Task: estimate the HSE06 with spin-orbit coupling result for tetragonal As2 Hg1 Sn1 (I4̄2d, tetragonal).
Answer: E_inv (HSE06, negative for inverted bands) -0.84 eV

Q: What does HSE06 with spin-orbit coupling give for zinc-blende mercuric selenide?
A: The E_inv (HSE06, negative for inverted bands) is -0.34 eV, the energy gap Eg from HSE06 with spin-orbit interaction is 0.00 eV and the HSE06 topological band gap is 0.00 eV.